W(110) surface with a 1/2 ML (2×1) oxygen overlayer in threefold sites, surface W atom (bonded to O and 10 W, and to N of the adsorbate; 1.0 Å below the adsorbate-free surface's top heavy atom) beside the adsorbed product of the step SiMe3(NMe2) → SiMe3* + NMe2*, surface concentration Γ = 0.88 nm⁻² | RPBE ΔSCF on r2SCAN+rVV10 geometries (remark: its lab check passed, but had no case like this; the product may have lower forms) | W 4f7/2 binding energy (referenced to the Fermi level, calibrated to one measured line): 31.64 eV | ΔBE(W 4f7/2) vs. the substrate peak: 0.24 eV
a bilayer of GaSe-type GaInS2 (S-In-Ga-S from the bottom) on HfSe2 in AbC CbbC stacking, sites lettered from the bottom, anions in capitals, strained to a common lattice | r2SCAN+rVV10 (remark: not checked against measurements) | energy relative to AbC AccA stacking: 73.96 meV per unit cell | interlayer distance between facing atomic planes: 3.719 Å | electrostatic potential offset between vacuum plateaus (top minus bottom): 433.3 mV
GaAlAs2 (P-4m2) with C on 1.56% of the As sites (3.4×10²⁰ cm⁻³), ordered alloy, periodic array of neutral dopants, at the undoped r2SCAN lattice, no spin-orbit coupling | TASK on r2SCAN geometries (remark: not checked against measurements) | band velocity at the Fermi surface normalized to the undoped band's (corrected for the dopant array's band folding): 0.98 | spectral weight of the unfolded band at the Fermi surface: 98 % | C character of the band at the Fermi surface: 0.9 % | Fermi-surface band character from the original atom on the dopant site, before substitution: 1.2 %
clean RuAl(110) surface, surface Ru atom (bonded to 6 Al and 4 Ru, and to 2 C and Co of the adsorbate; 0.2 Å above the adsorbate-free surface's top heavy atom; one of 2 alike) beside intact adsorbed CoCp2, surface concentration Γ = 1.00 nm⁻² | r2SCAN on r2SCAN+rVV10 geometries (remark: partly dissociated, with a bond stretched by over 18%; may be in another magnetic state; at best metastable, as a reacted form is lower) | ground-state q<sub>Bader</sub>(Ru): -1.21 e | Bader charge of Ru with the core hole (hole charge included): -1.14 e
Ag substituting for Ni at the Σ3 (111)[1-10] symmetric tilt grain boundary in CsCl-type NiAl, one solute atom per 0.57 nm² | DFT (r2SCAN) (remark: not checked against measurements; the fracture surfaces are metastable) | Rice-Wang embrittlement energy per solute atom, signed negative for embrittlers and positive for cohesion enhancers, solute at its lowest-energy site on either fracture surface: -1.53 eV | change in the Griffith work of interfacial separation due to the solute (most stable site on either fracture surface): -0.43 J/m2 | E<sub>seg</sub>^FS (substitutional in bulk NiAl → lowest-energy site on either fracture surface, negative = bound): -1.85 eV
amorphous In-Ga-Zn-O (In:Ga:Zn = 2:3:1), O atom (of those within 4 Å) whose 1s level changes most at an O vacancy (charge 0) | r2SCAN with a full core hole (remark: such values missed their lab check; a learned potential made the glass; some sites may ionize in a larger cell; some sites include a lasting rearrangement of the glass) | mean O K-edge onset energy of the 3 sites coordinated by 3 In and 1 Zn (at a cross section of 0.25 Mb, 1 eV broadening, aligned to the experimental ZnO peak): 531.31 eV | mean O K-edge onset energy of the 5 sites coordinated by 1 In and 2 Ga (at a cross section of 0.25 Mb, 1 eV broadening, aligned to the experimental ZnO peak): 531.82 eV | mean O K-edge absorption onset over the 4 sites bonded to 1 In, 1 Ga and 1 Zn (cross-section threshold 0.25 Mb, 1 eV broadening, calibrated to the measured ZnO peak): 531.69 eV | normalized first moment of the O K-edge absorption spectrum over 528–548 eV (1 eV broadening, calibrated to the measured ZnO peak, 32-site average): 538.50 eV | O K-edge absorption centroid (528–548 eV, 1 eV broadening, calibrated to the measured ZnO peak, minimum over 32 sites): 537.97 eV | O K-edge absorption centroid (528–548 eV, 1 eV broadening, calibrated to the measured ZnO peak, maximum over 32 sites): 539.25 eV
anatase TiO2 in I41/amd, Bi on Ti's site, net spin 0 μB at charge +1 and 1 μB at charge 0 | HSE06 + one-dimensional multiphonon theory (remark: one charge is never the lowest (negative U); other routes probably dominate; such values missed their lab check badly, and real capture can be far faster) | direct MPE electron capture cross section at 300 K (initial charge +1): 9.8e-20 cm² | direct MPE electron capture cross section at 150 K (initial charge +1): 1.9e-19 cm² | direct MPE electron capture cross section at 450 K (initial charge +1): 6.5e-20 cm² | electron trapping coefficient at 300 K via direct multiphonon emission, trap charge state +1 prior to capture: 1.2e-12 cm³/s | thermal activation energy of σ<sub>n</sub> near 300 K, electron capture at q = +1: -0.03 eV
rhombohedral Bi<sub>3</sub>SbTe<sub>6</sub> in R-3m, No. 166, Mo interstitial (Mo<sub>i</sub>), chemically ordered alloy | hybrid DFT (HSE06) (remark: a lower state may be missing; this method missed its lab check) | most positive stable charge: 3 e | lowest stable charge state: 0.00 e